With r²SCAN, we obtain for the InAl2P3 (010) surface (Cc) (terminated by InAlP over P) a Δz of surface In (positive away from the slab center) of -0.40 angstrom, a Δz of surface Al (positive away from the slab center) of -0.49 angstrom and a Δz of surface P (positive away from the slab center) of 0.16 angstrom.